DFT results

surface reaction SiOC(CH₃)(CHC(CH₃)(O))(ads) → acac(ads) + Si(ads) on Ru(101̄5), acac: acetylacetonate by optB88-vdW//rev-vdW-DF2 (remark: the same calculation in rev-vdW-DF2 missed its lab check) → activation energy from the adsorbed reactant 0.59 eV
BH₃(ads) → BH₂(ads) + H(ads) on Mo(110) at a (CH₃)₃CN precoverage of 1.7 nm⁻², surface cell area 1.75 nm² by rev-vdW-DF2 (remark: this method missed its lab check on clean surfaces' barriers) → activation energy from the adsorbed reactant 0.33 eV, Ea of the reverse step, with the products adsorbed apart as the reference 0.62 eV